DFT results

Calculations on CdMgTe2 (space group I-42d) with HSE06@PBE yield a theoretical band gap of 2.2 eV.

With GGA-PBE, we obtain for Ca2PtZn (space group Amm2) a near-Fermi-level density of states (DOS, window half-width ≈ 0.2 eV) of 0.567 states/eV per atom, a mean Fermi velocity ⟨vF⟩ of 4.848 10⁵ m/s, a Voigt–Reuss–Hill shear modulus of 20.75 GPa, a Young's modulus (Voigt–Reuss–Hill average) of 53.99 GPa, a Poisson's ratio (Hill) of 0.301 and a longitudinal sound velocity vl (polycrystalline) of 3.578 km/s.

Calculations on RbAlF4 (space group P4/mbm) with PET-MAD-S 1.6 (machine-learned potential) yield a ΔHf of -3.7 eV per atom.

With GGA-PBE, we obtain for an oxygen dopant on a boron site in AlB2-type vanadium diboride (sublattice concentration 1/16) a near-Fermi-level density of states (DOS, window half-width ≈ 0.4 eV) of 0.408 states/eV per atom.

With DFT-LDA, we obtain for C substituting for N (next to 3 In and 3 Sc) in Sc3InN4 (space group R-3m) (1 in 16) a theoretical largest Eg near the Fermi energy of 0.414 eV and a theoretical energy separation between the highest filled and lowest empty states of 0.000 eV.

Calculations on Ge substituting for P in BP (space group R-3m) (6.25% Ge) with GGA-PBE yield a unit-cell edge length a of 3.228 Å, a cell parameter along the c axis of 15.90 Å, an avg. dopant–NN distance (4 neighbors) of 2.119 Å and a ΔV_atom/V_atom of 1.235 %.

Calculations on a (100) thin film of tungsten phosphide (WP) (around 9 Å in thickness) with GGA-PBE yield a near-Fermi-level density of states (DOS, window half-width ≈ 0.2 eV) of 0.560 states/eV per atom.

With SevenNet-l3i5 (machine-learned potential), we obtain for an isolated sheet of tantalum disulfide (TaS2) a mean in-plane stiffness (2D Young's modulus) of 76.04 N/m.